A S atom occupying an O lattice site in InGaZnO$_4$ [P2/m] (cation-ordered phase, lowest-total-energy configuration at each defect charge) was studied in DD-r2SCAN (remark: not checked against measurements), where its relaxation volume ΔV$_{rel}$ of the 0 charge state equals 14.0 Å³, its dE_f/dε for biaxial strain in the (001) plane, tension positive, q = 0 equals -17 meV/% and its slope of defect formation energy vs. axial tensile strain, uniaxial stress in the [100] direction, q = 0 equals -8 meV/%.

The etch step (*O)2SiF2 + HF(g) + NH3(g) → (*O)SiF3 + *OH + NH3(g) (HF breaking the Si-O back bond, with NH3 as the proton's relay) on amorphous SiO2 with 4.1 F per nm² (at the Si that starts bonded to F at 1.56, F at 1.58, O at 1.60 and O at 1.61 Å, whose 1.61 Å bond breaks, 1.45 nm² cell) was studied in rev-vdW-DF2//r2SCAN+rVV10 (remark: not checked against measurements; one patch of a glass that a learned potential made; one site of one small amorphous model; the surface is metastable, as it has a lower form), where its E(separated products) − E(separated reactants) equals -0.31 eV, its reaction energy before product desorption (relative to isolated reactants) equals -1.07 eV and its desorption energy of the gas-phase product equals 0.76 eV.